Computed values

With r²SCAN on r²SCAN+rVV10 geometries, we obtain for a Sb atom (in Cl2Sb; bonded to 2 Cl, and to Si of the surface) of the adsorbed product of the step Si-H* + SbCl3 → Si-SbCl2* + HCl on H-terminated Si(100)-(2×1) (one H per dimer atom) (adsorbed at an areal density of 0.85/nm²) (remark: the product may have lower forms) a Q_Bader of Sb (ground state) of 0.99 e.
Calculations on an interstitial Sb in PSG, P/Si = 0.125 (defect charge 0, ensemble average over cells) with r²SCAN (remark: the glass is a bond-switching model) yield a Bader charge of Sb at the highest-energy point of the migration path of 0.50 e, a net spin moment at the migration saddle point of 1.7 Bohr magnetons, a nearest-neighbour distance of Sb at the migration saddle point of 2.36 Å and a transition-state strain energy of the glass matrix for migration of 2.78 eV.
Calculations on antimony diffusion by exchange with a vacancy in Ru2Al3 in I4/mmm (occupying the Al lattice site, associated with a missing Al atom) with r²SCAN yield a Bader atomic charge of antimony in the transition-state configuration of -0.29 e, a local magnetic moment on Sb in the transition state of 0 Bohr magnetons, a transition-state relaxation volume of 1.6 Å³, a closest Sb-Ru contact in the saddle-point configuration of 2.56 Å and a closest Sb-Al contact in the saddle-point configuration of 2.66 Å.
With r²SCAN, we obtain for Sb migration by the interstitial mechanism in NiSi in Pnma (axes b < a < c) a Bader atomic charge of antimony in the transition-state configuration of 0.35 e, a local magnetic moment on Sb in the transition state of 0 Bohr magnetons, a transition-state relaxation volume of 30.1 Å³, a closest Sb-Ni contact in the saddle-point configuration of 2.36 Å and a closest Sb-Si contact in the saddle-point configuration of 2.57 Å.